When an O atom (bonded to 1 In, 1 Ga and 1 Zn at 1.83 to 2.04 Å) in amorphous oxide with a metal composition of In:Ga:Zn = 1:3:2 (non-defective cell, melt-quench realization 5) is calculated with r²SCAN with semicore states (remark: such values missed their lab check; a learned potential made the glass), the ¹⁷O quadrupolar coupling constant C_Q is -4.60 MHz.
We ran LAK on r²SCAN geometries on an O atom (bonded to 1 In and 2 Ga; 2.95 Å from the defect) at an O vacancy holding one H (charge -1; as H on metal; the missing O was bonded to 2 In and 1 Ga; nearest metals Ga at 1.7 Å, In at 2.6 Å, Ga at 3.2 Å, Zn at 3.3 Å and In at 3.5 Å) in a-InGaZnO4 at a low density of 4.75 g/cm³ (remark: such values missed their lab check; a learned potential made the glass; it may ionize in a larger cell; metals trap two of the electrons, and in HSE06 such forms are almost never as stable as charge +1) and found that its ¹⁷O quadrupolar coupling constant C_Q is 5.04 MHz.